Computed values

Zr₂PO (R-3m, rhombohedral) (at 7.5 GPa) was studied in rev-vdW-DF2, where its calculated band gap equals 0.0 eV. Ba3B6Ge2O16 (P-1) (+1% biaxial strain in the (001) plane) was studied in DFT-PBEsol, where its longest distance from O to its first shell of neighbours equals 1.513 Å and its strain normal to the (001) plane equals -0.509 %. ordered Sc₀.₈Ga₀.₂N (C2/m, monoclinic) was studied in PET-MAD-S 1.6 (machine-learned potential), where its volume equals 11 Å³/atom. Within DFT-PBEsol, In₄GaAlN₆ (P3m1, trigonal) (remark: doubtful: the gap is so narrow that the bands may be crossed or inverted) is found to have a calculated band gap of 0.1 eV. ordered Ge₀.₂Si₀.₈C (Cm, monoclinic) (at 4 GPa) was studied in HSE06@PBE, where its calculated smallest direct gap equals 2.931 eV. Within DFT-PBEsol, Mg₄OsN₄ (P-43m, cubic) (remark: doubtful) is found to have a magnetic moment of 0.2 μB/atom. Within SCAN, M-type lutetium tantalate (C2/c, monoclinic) (remark: doubtful: it includes the strain energy of another functional's geometry) is found to have an energy relative to the Pc structure of -31.71 meV/atom. B2 cobalt aluminide (-1% biaxial strain in the (001) plane) was studied in PET-OMat-S (machine-learned potential), where its energy relative to the unstrained cell equals 1.797 meV/atom and its mean in-plane stress, positive in tension equals -2.449 GPa. A 2D sheet of LiBiCl₄ (+0.75% biaxial strain in its plane) was studied in DFT-PBE (remark: doubtful: the result may have an error that comes from the set-up or the analysis), where its longest distance from Cl to its first shell of neighbours equals 2.789 Å. Within DFT-PBEsol, CdZn3S3Se (P3m1) (+4.5% biaxial strain in the (0001) plane, other dimensions held) is found to have a calculated band gap of 1.1 eV. Within DFT-PBEsol, Ta5W5N12 (P321) (+3% shear strain between [11-20] and [1-100]) is found to have a mean distance to the nearest neighbour of 2.088 Å, a shortest distance from W to its first shell of neighbours of 2.067 Å and a longest distance from W to its first shell of neighbours of 2.256 Å. Within DFT-PBE, Sc4N3F3 (C2) (-1% uniaxial strain along [100]) is found to have an electron effective mass of 1.95 m_e.